According to PBE+D3, POF3 (space group P-3m1) has a density of 2.19 g/cm³. In experiments on POF3 (phase not stated), the density is 1.7 g/cm³ (at the melting point).